DFT results

Ca2CrI6 (P-31m), P = 1 GPa / rev-vdW-DF2 / net magnetic moment: 0.44 μB/atom
Mg8SeTe7 (Pmm2), +3% [010] uniaxial strain / PBEsol / volume: 32.6 Å³/atom